{"formula": "tetragonal Au₆MgGe", "sg": "I4/mmm, No. 139", "xc": "r²SCAN", "DOS(EF) [per eV per atom]": 0.31}
{"formula": "monoclinic Al₃Co₂La₃", "sg": "C2/m, No. 12", "xc": "r²SCAN", "DOS(EF) [per eV per atom]": 0.49}